* N substituting for one Cu atom at a depth of 3.5 Å in Al-terminated θ-CuAl2(001), N moves off-site on relaxation: BEEF-vdW on rescaled rev-vdW-DF2 geometries (remark: the same calculation in rev-vdW-DF2 missed its lab check on pure metals; metastable, as the impurity lies lower away from the site) substitutional impurity formation energy (μ_N set by gaseous NH3 minus 3/2 H2, μ_Cu by bulk solid Cu) 1.25 eV
* one Al atom in Ru(10-11) (substitutional site, top surface layer): BEEF-vdW on rescaled rev-vdW-DF2 geometries (remark: the same calculation in rev-vdW-DF2 missed its lab check on pure metals) Al_Ru defect formation energy with chemical potentials from solid Al and solid Ru -1.63 eV, segregation energy E_seg with respect to the same type of site at a depth of 4.4 Å (negative if this site is favoured) -0.91 eV
* Au on Cu's site in amorphous Cu50Ta50, mean over sites: PBEsol on r2SCAN geometries (remark: not checked against measurements; a learned potential made the glass; only 2 sites gave a value) substitutional defect formation energy (bulk Au and bulk Cu reservoirs) -0.07 eV
* one chlorine atom incorporated on the molybdenum sublattice of Mo3Si at 1.5 Å below the silicon-terminated (110) face, Cl moves off-site on relaxation: r2SCAN+rVV10 on rescaled rev-vdW-DF2 geometries (remark: the same calculation in rev-vdW-DF2 missed its lab check on pure metals; metastable, as the impurity lies lower away from the site) substitution energy of Cl for Mo (Cl referenced to gas-phase HCl minus ½ H2, Mo to solid Mo) 2.36 eV, segregation energy E_seg with respect to the same type of site at a depth of 4.1 Å (negative if this site is favoured) -2.27 eV